Simulation summary

Formula, Space group, System, Method, Remark, Work function [eV]
RuPdGa₂, "P4/mmm, tetragonal", "(110) face, film 6.5 angstroms in thickness", LDA, -, 4.91
NiGe4, P4/nbm, "(101) surface, 7.6 Å film", r²SCAN, -, 4.51
PtNi₃, "R-3m, rhombohedral", "(11-20) face, film 6.5 angstroms in thickness", LDA, -, 4.69
Hf₂Au₃, "I4/mmm, tetragonal", "(110) face, film 7.3 angstroms in thickness", HSE, -, 4.43
Rh₃Ni, "Pm-3m, cubic", "(111) face, film 4.3 angstroms in thickness", r²SCAN, doubtful, 5.13
PdNiF₂, "R-3m, rhombohedral", "(11-20) face, film 4.3 angstroms in thickness", GGA-PBEsol, -, 4.42
TiTa₂W₈, -, "(001) slab, ~14 Å thick, indexed on the ordered crystal's axes, outermost W replaced by Mo", WC, -, 3.35
HfZr2TiN4, C2/m, "(010) surface, 6.3 Å film", HSE, -, 3.01